First-principles data

Compound & Theory & Remark & Result \\
\hline
amorphous As48Ga17Se35 & r2SCAN+rVV10 & a learned potential made the glass; the alloy has partly unmixed & mass density ρ$_{m}$ 4.71 g/cc \\
amorphous Sn59Mg21Si20 oxide & r2SCAN+rVV10 & a learned potential made the glass & dens. 5.223 g/cc; Young's modulus (Y) 112.865 GPa; mean number of nearest neighbours around a cation 5.347; average bond distance 1.996 Å; formation energy per atom (E$_{form}$) -2.178 eV atom⁻¹ \\
amorphous Te$_{0.4}$Si$_{0.36}$As$_{0.24}$ & r2SCAN+rVV10 & a learned potential made the glass & dens. 4.280 g/cc; Young's modulus (Y) 26.647 GPa; ⟨CN⟩ 2.967; average bond distance 2.486 Å; formation energy per atom (E$_{form}$) 0.046 eV atom⁻¹ \\
amorphous Mg$_{0.55}$Si$_{0.32}$Al$_{0.13}$O$_{1.38}$ & a learned potential & - & dens. 2.751 g/cc; number density 82.291 atoms/nm³; mean cation co-ordination number 4.489 \\
amorphous La$_{0.83}$Zr$_{0.17}$O$_{x}$ & r2SCAN+rVV10 & a learned potential made the glass & dens. 6.201 g/cc; Young's modulus (Y) 89.735 GPa; mean number of nearest neighbours around a cation 6.597; average bond distance 2.418 Å; formation energy per atom (E$_{form}$) -3.686 eV atom⁻¹ \\
amorphous Nb35Ta24Ti16Te25 oxide & r2SCAN+rVV10 & a learned potential made the glass & mass density ρ$_{m}$ 5.39 g/cc \\
amorphous zirconium oxynitride (ZrO$_{0.898}$N$_{0.735}$) & r2SCAN+rVV10 & a learned potential made the glass & mass density ρ$_{m}$ 5.64 g/cc \\
amorphous Hf$_{0.51}$Zr$_{0.29}$Lu$_{0.12}$Ti$_{0.08}$O$_{1.94}$ & r2SCAN+rVV10 & a learned potential made the glass & mass density ρ$_{m}$ 7.86 g/cc \\
amorphous Se$_{0.56}$Te$_{0.21}$As$_{0.17}$Ge$_{0.06}$ & r2SCAN+rVV10 & a learned potential made the glass & dens. 4.713 g/cc; Young's modulus (Y) 16.674 GPa; ⟨CN⟩ 2.327; average bond distance 2.483 Å; formation energy per atom (E$_{form}$) -0.014 eV atom⁻¹ \\
a-AlBON (29.8 at.% Al, 13.4 at.% B, 40.9 at.% O and 15.9 at.% N) & r2SCAN+rVV10 & a learned potential made the glass & dens. 2.884 g/cc; Young's modulus (Y) 154.728 GPa; mean number of nearest neighbours around a cation 4.069; average bond distance 1.740 Å; formation energy per atom (E$_{form}$) -2.449 eV atom⁻¹ \\
amorphous Se$_{0.54}$Te$_{0.25}$Si$_{0.15}$Ge$_{0.06}$ & r2SCAN+rVV10 & a learned potential made the glass & dens. 4.247 g/cc; Young's modulus (Y) 13.720 GPa; ⟨CN⟩ 2.447; average bond distance 2.425 Å; formation energy per atom (E$_{form}$) -0.179 eV atom⁻¹ \\
amorphous Se$_{0.73}$Ge$_{0.21}$Sb$_{0.06}$ & r2SCAN+rVV10 & a learned potential made the glass & mass density ρ$_{m}$ 4.32 g/cc \\